r2SCAN+rVV10 gives single Ni atom on free-standing ML 1H-MoS₂ with one empty S column (at the top of the penetration barrier) (remark: the spin state depends on the k-mesh; the top is a crossing of two electronic states) a local magnetic moment on the Ni atom from Hirshfeld partitioning of 0.30 Bohr magnetons and a total magnetisation of 0 Bohr magnetons. rev-vdW-DF2 predicts that the reaction Ru(EtCp)(dmpd)* → Ru(EtCp)* + dmpd* on Ru(0001) (dmpd: 2,4-dimethylpentadienyl) (remark: this method missed its lab check; an adsorbed state has a lower form, perhaps behind a barrier; only an estimate, as no saddle converged) has a reaction barrier measured from the adsorbed reactant of 0.77 eV. DD-PBE0 predicts that a defect of charge +2 consisting of holes self-trapped as a peroxide in an amorphous oxide of indium, gallium and zinc in the atomic ratio 1:3:2 (within a few Å of an O site at EV, initially d(O–Zn) = 1.90, 1.91 Å and d(O–In) = 2.06 Å) (remark: a learned potential made the glass; not checked against measurements, and a related check on crystals missed; one site in one model) has an Ec − ε(0/2+) of 2.75 eV and an ε(0/2+) − Ev of 1.23 eV. PBE0-D3(BJ)//ωB97X-D3(BJ) predicts that the dissociative (e, 2e) ionization of an isolated SnH₂(OH) molecule into free OH and the loosely bound complex SnH₂⁺ (remark: not checked against measurements) has a thermochemical threshold Eth(0 K) of 10.47 eV. harmonic transition-state theory on rev-vdW-DF2 predicts that splitting of CC(O)CHC(CF₂)O* into co-products CHC(CF₂)O* and CCO* on the (111) face of copper (remark: this method missed its lab check on barriers; a lower path, on which other bonds change too, may exist) has a log10 of the rate constant of the forward reaction in s⁻¹ at 200 °C of 5.4, a log10 of the rate constant of the forward reaction in s⁻¹ at 300 °C of 6.8, a log10 of the rate constant of the forward reaction in s⁻¹ at 400 °C of 7.9 and a log10 of the reverse rate constant in s⁻¹ at 300 °C, per site at unit coverages of 3.5. PBE0-D3(BJ)//ωB97X-D3(BJ) gives gaseous SnH2(CF3) (name: dihydrido(trifluoromethyl)tin) (remark: not checked against measurements) a first vertical ionization energy of 8.92 eV, an adiabatic IP of 7.99 eV, a vertical EA of 1.85 eV, an adiabatic electron affinity EA_ad of 2.52 eV and a vertical detachment energy (VDE) of the anion of 3.05 eV. RPBE//r2SCAN+rVV10 predicts that the reaction O-InMe2* + H2O → O-InMe(OH)* + CH4 (co-reactant's ligand exchange; following O-H* + InMe3 → O-InMe2* + CH4; the grafted In is bonded to one O and one OH of the surface) on α-cristobalite SiO₂(101) with 4.9 single Si-OH groups per nm² (surface supercell of 1.63 nm²) (remark: not checked against measurements) has an adsorption energy of the reactant before it reacts (negative values mean binding) of -0.39 eV, a reaction energy from separated reactants to separated products of -0.98 eV, a reaction energy from separated reactants to adsorbed products, before desorption of -0.84 eV and a desorption energy of the gas-phase product of -0.13 eV. HSE06 gives H_i in the Mo(110)/a-Al₂O₃/Mo(110) stack with 6.2 excess O per nm² (at interface 1, 1.1 Å away from the last atomic plane of the electrode, 8.9×10¹³ cm⁻²) (remark: one site in one model; only its sign was checked against measurements) an electron injection barrier shift (positive = EWF increase) of 0.01 eV. LDA gives vacancy-compensated Ba-doped Pca2₁ Hf₀.₇₅Zr₀.₂₅O₂, Ba on 3.12% of cation sites and vacancies on 1.56% of O sites (relaxed lattice parameters and positions (zero stress), one Hf₂₃Zr₈BaO₆₃ SQS, no configurational averaging) an orientationally averaged static dielectric constant, clamped cell of 22.2, a static dielectric constant for E ∥ a (long axis), clamped cell of 20.0, a b-axis static k value at fixed strain of 23.6 and a static relative permittivity εr along the polar c-axis at constant strain of 23.0. RPBE//rev-vdW-DF2 predicts that an adlayer of iPr-amd on Al/Ni-terminated NiAl(110) (1.64 nm² cell, iPr-amd: N,N'-diisopropylacetamidinate) (remark: not checked against measurements; a forced packing, past saturation) has a mean formation energy per adsorbate at 2.4 per nm², referenced to CH₄(g), NH₃(g) and H₂(g) of 10.83 eV. HSE06 ΔSCF on r2SCAN geometries gives a pair made of substitutional Se and O in an interstitial position in Si (charge +2, atom: Si with 1 O at 1.60 Å, 2 Si at 2.32 Å and 1 Se at 2.48 Å, 1.6 Å from the defect) (remark: such values missed their lab check; one k-point can split like atoms by about 0.3 eV; the frozen core may make Si's shifts 10 to 20% too large) a change in silicon 2p binding energy from its perfect-crystal value of 2.19 eV. r2SCAN+rVV10 gives the reaction Hf(MeCp)2Me(OMe) → Hf(MeCp)2(OMe)* + Me* (Hf(MeCp)2Me(OMe) = methoxo(methyl)bis(methylcyclopentadienyl)hafnium) at a full inhibitor layer of butylphosphonic acid (bound by BuPO3H2 → PC4H10O3* + ½ H2; 5.4 per nm²), less one molecule per cell, on bare W(110) (1.48 nm² cell) (remark: not checked against measurements; from a constrained structure, not a true saddle; the inhibitors move aside, over an unknown barrier; the reference layer relaxed to a lower form) an ETS relative to the separated reactants of 5.75 eV, an Ea from the adsorbed state of 6.40 eV and a transition-state destabilization by the inhibitor (positive if raised), inhibited minus uninhibited surface at their respective best sites of 8.84 eV. HSE06 on r2SCAN geometries predicts that an extra La atom in amorphous silicon oxycarbide with 9% C and no H (charge +3, Fermi level at mid-gap, mean over cells' lowest sites) (remark: not checked against measurements; the glass is a bond-switching model) has a solution energy relative to a free La atom of -4.57 eV. r²SCAN gives interstitial O in amorphous Ga-Zn oxide (Ga:Zn = 1:1) (at a site where it rests at charge 0 as a peroxide ion, with O bonded to Ga at 1.94 Å, Zn at 2.05 Å, Zn at 2.06 Å, and O bonded to Zn at 1.95 Å, Zn at 2.33 Å, Zn at 2.41 Å) (remark: a learned potential made the glass; not checked against measurements, and a related check on crystals missed; the RPA puts such levels lower in energy; one site in one model) an Ec − ε(2-/0) of 1.06 eV. B2GP-PLYP-D3(BJ)//ωB97X-D3(BJ) gives the gas-phase dissociative electron attachment e⁻ + SnF2Br → SnFBr⁻ + F (remark: not checked against measurements) a thermochemical threshold Eth(0 K) of 1.34 eV. HISS gives Ga incorporated on the Al sublattice in α-Al₂O₃ (spin magnetic moments of 1 and 0 μB in charge states -1 and -2, respectively) (remark: one charge is never the lowest (negative U); this method missed its lab check) an ε(2-/-) − Ev of 7.91 eV and an Ec − ε(2-/-) of 1.53 eV. harmonic transition-state theory on optB88-vdW//rev-vdW-DF2 predicts that the SiH₃N(CH₃)₂* fragmentation step giving N(CH₃)₂* + SiH₃* on a CoSi(100) slab with an Co/Si mixed termination (remark: the same calculation in rev-vdW-DF2 missed its lab check on barriers; it probably has a faster way to split) has a log10 of the rate constant of the forward reaction in s⁻¹ at 200 °C of 2.2, a log10 of the rate constant of the forward reaction in s⁻¹ at 300 °C of 4.1, a log10 of the rate constant of the forward reaction in s⁻¹ at 400 °C of 5.4, a log10 of the reverse rate constant in s⁻¹ at 300 °C, per site at unit coverages of 4.5 and a log10 of the reactive uptake coefficient per gas-surface collision at T = 300 °C of 0.0. rev-vdW-DF2 predicts that an adlayer of atomic F on Si-terminated IrSi(011) (axes b < a < c) (1.57 nm² cell) (remark: the surface itself rearranges; may be far too high, as forms that rebuild the surface were set aside) has an electron work function at a surface coverage of 7.6 nm⁻² of 6.93 eV and an average Bader charge per adsorbate at a coverage of 7.6 nm⁻² of -0.84 e. LDA gives tetragonal (P42/nmc) HfO₂:Ba with Ba at a cation-site fraction of 6.25% and compensating V_O at an O-site fraction of 3.12% (relaxed lattice parameters and positions (zero stress), one Hf₃₀Ba₂O₆₂ SQS, no configurational averaging) (remark: not checked against measurements; the tetragonal cell is distorted, and is tetragonal only on average) a pseudocubic lattice parameter, shortest axis of 5.052 Å, a length of the middle pseudocubic axis of 5.076 Å and a pseudocubic long-axis length of 5.130 Å. r²SCAN predicts that the fcc Rh(111) / melt-quenched TaN (≈ 10 Å) / fcc Rh(111) trilayer (most stable of 3 small samples, bottom-up order, parallel close-packed rows, the two leads twinned) (remark: a learned potential made the glass; the film is partly ordered) has a lower rhodium net Bader charge per unit area of -5.2 e/nm², an areal Bader charge density of the TaN of 11.4 e/nm² and a net Bader charge per unit area of the upper Rh of -6.2 e/nm². BEEF-vdW on rev-vdW-DF2 geometries gives an ordered monolayer of the phosphonic acid C12H27O3P (R-PO(OH)2 → RPO3H* + H*, R = dodecyl, H* on a surface anion) on clean monoclinic HfO₂(001) (remark: this kind of calculation missed its lab check; at one density or more, includes a rearrangement of the surface; at one density or more, protons moved, so the layer isn't quite the equation's product) a packing density with the lower energy per molecule (2.53 vs. 3.79) of 2.53 molecules/nm². LAK on r2SCAN geometries gives an O vacancy (charge +1; the missing O was bonded to 2 In and 2 Zn; nearest metals Zn at 1.8 Å, Zn at 2.3 Å, In at 2.4 Å, In at 2.6 Å and Zn at 2.8 Å) in amorphous In-Zn-O with In:Zn = 1:3 (remark: not checked against measurements; a learned potential made the glass; it may ionize in a larger cell; this form is never the stable one in HSE06) a square root of the second central moment of the full EPR spectrum due to In, Ga and H hyperfine interactions of 27.7 mT, an rms EPR linewidth ΔB_rms (whole pattern, In, Ga and H hyperfine structure, top-contributing nucleus left out) of 23.0 mT and a normalized participation ratio of the spin density (~150-atom cell) of 0.079. r²SCAN predicts that interstitial La (Laᵢ) diffusion in beta-Si₃N₄ (P6₃/m) (path: the lowest for long-range travel along one line, charge +3) (remark: not checked against measurements) has a lowest eigenvalue of the saddle-point elastic dipole tensor relative to the orientation-averaged ground state (positive for lattice expansion) of -2.4 eV, an intermediate principal component of the activation elastic dipole, saddle point minus orientation-averaged ground state (positive if it expands the crystal) of 0.5 eV and a maximum eigenvalue of the elastic dipole difference P_saddle − ⟨Pgs⟩, with ⟨ ⟩ the average over orientations (positive = expansive) of 0.5 eV. r2SCAN + Boltzmann transport with a constant relaxation time gives Ca₃Ni₇B₂ (R3̄m) (DFT-r2SCAN optimised crystal structure) (remark: this method missed its lab check on Hall coefficients for a constant mean free path; so anisotropic that a polycrystal's value can lie far from the mean) a weak-field ordinary Hall coefficient at 295 K with the magnetic field along the a axis of -10.2 ×10⁻¹⁰ m³/C, an ordinary weak-field Hall coefficient at 295 K with the field along the c axis (negative for electron-like carriers) of 5.72 ×10⁻¹⁰ m³/C and an orientation-averaged normal Hall coefficient at 295 K (low field, negative for n-type conduction) of -4.88 ×10⁻¹⁰ m³/C.